Calculated properties

Crystal & Case & Functional & Remark & ν̃_harm [1/cm] \\
\hline
hydroxylated α-cristobalite SiO$_{2}$(101) (single silanols, 4.9 OH/nm²) & band of the bend of OH bonded to Si (one mode per cell) at the reacting site after the step O-Hf(C5H5)(NMe2)(OH)* + H2O → O-Hf(C5H5)(OH)2* + HNMe2 (earlier: HfCp(NMe2)3 binds at O-H and loses NMe2 as HNMe2, then H2O replaces the grafted group's NMe2 with OH, releasing HNMe2), 1.6 nm² cell & rev-vdW-DF2 & such values missed their lab check in r2SCAN+rVV10; the product may have lower forms & 1063 \\